Simulation summary

- Li7Rh6In3 in R-3m: r2SCAN magnetic moment 0.00 μB per atom
- FeCoNi₂Al₄ in P4/mmm, tetragonal: r2SCAN calculated band gap E_g 0.00 eV
- Li₅Co₂F₁₂ in P312, trigonal: r²SCAN+U volume 9.5 Å³ per atom
- RbPbCl₃ (rubidium lead trichloride) in Cmcm, orthorhombic: r²SCAN+rVV10 E_f -1.75 eV per atom
- K2LaNbO5 in P4/nmm: r2SCAN volume 17.2 Å³ per atom
- LaBiOS2 in C2/m, no spin: PBE E_f -1.76 eV per atom
- SrTiF6 in R-3m: HSE06 calculated band gap E_g 6.69 eV
- HfGeTe₄ in Cmc2₁, orthorhombic: PBE calculated lowest direct bandgap 0.56 eV